[r²SCAN, with faces that a learned potential relaxed and DFT didn't] hexagonal Fe3 Si1 Zr2 (space group P6_3/mmc, hexagonal): E_form of a 5 nm particle from MLFF-relaxed slabs not re-relaxed in DFT = -0.160 eV per atom
[r2SCAN] tetragonal Nb1 Ni9 Sc2 (space group P4/mmm, tetragonal) (remark: the magnetic order is undecided): magnetization M = 0.02 μB/atom
[r²SCAN+rVV10] tetragonal Be1 C2 Y2 (space group I4/mmm, tetragonal): formation enthalpy = -0.42 eV per atom
[HSE06] trigonal I6 Na2 Nb1 (space group P321, trigonal): computed bandgap = 1.09 eV